{"compound": "TaRh2", "space_group": "I41/amd", "method": "MACE-MPA-0 (machine-learned potential)", "cell volume per atom [Å3/atom]": 15.2}